DFT results

We ran r2SCAN+U on Ra3TiTa2O9 in P-1, triclinic and found that its mean Bader charge (Ra) is 1.61 e, its mean Bader charge (Ti) is 1.75 e, its mean Bader charge (Ta) is 2.89 e and its mean Bader charge (O) is -1.38 e.
When Ca4MgNb3N8 in R-3m, rhombohedral is calculated with DFT-r2SCAN, the volume is 12.2 Å³ per atom.